Calculated properties

Formula	Space group	Case	Theory	Remark	Result
MoReSn2S8	#187	Bi(Mo) center, site fraction 1/4	r²SCAN+D3(BJ)	doubtful: the cells may differ in a second way, such as a distortion that only some of them made, so their differences needn't come from the stated change	electronic DOS in a window of about ±0.4 eV centered on the Fermi energy 0.208 states/eV per atom
T′-La2CuO4	I4/mmm	-	HSE12s	-	electronic DOS in a window of about ±0.4 eV centered on the Fermi energy 0.089 states/eV per atom
Mo2Ru4CuAl	#166	V(Ru)^{0} center (8-fold site), 32-atom host supercell	HSE06	-	electronic DOS in a window of about ±0.4 eV centered on the Fermi energy 0.251 states/eV per atom
MgVRuCo	#216	-	r2SCAN	-	electronic DOS in a window of about ±0.4 eV centered on the Fermi energy 0.445 states/eV per atom
Mg5In6Al	#71	Al(Mg)^{0} center (site 3 of 3), 36-atom host supercell	r2SCAN	-	electronic DOS in a window of about ±0.4 eV centered on the Fermi energy 0.380 states/eV per atom
A15 Nb3Ge	Pm-3n	Mn substituting for Nb, 1 in 24	PBEsol	-	electronic DOS in a window of about ±0.4 eV centered on the Fermi energy 1.051 states/eV per atom; near-E_F spin polarization -2.22 %; total spin magnetic moment of the cell 0.420 Bohr magnetons; largest local magnetic moment (spin contribution) 0.618 Bohr magnetons
Nb2Mn3Pd	#194	Pt(Pd) center, site fraction 1/6	rVV10	-	electronic DOS in a window of about ±0.4 eV centered on the Fermi energy 1.009 states/eV per atom
CaLa5Au6	#12	V(Au)^{0} center (next to 6 Au, 2 Ca and 6 La), 24-atom host supercell	r2SCAN	-	electronic DOS in a window of about ±0.4 eV centered on the Fermi energy 0.828 states/eV per atom